Computed values

LuNbO4 (space group Cmmm, orthorhombic) | SevenNet-0 (machine-learned potential) | volume 13.1 Å³ per atom
PbPS3 (space group P2_1/c, monoclinic) | PET-OMat-S (machine-learned potential) | volume 24.4 Å³ per atom
RhAl2 (space group P4/mmm, tetragonal) | MS2 | volume 16.8 Å³ per atom
BSb (space group P63/mmc) | LDA | volume 22.4 Å³ per atom